Calculated properties

Task: estimate the r²SCAN result for CrRu15AlGe15 (space group R3, no. 146) (remark: the magnetic order is undecided).
Answer: magnetic moment 0.09 Bohr magnetons per atom